- W2Ir4CuNi in P4/nmm, No. 129: r2SCAN calculated band gap 0.00 eV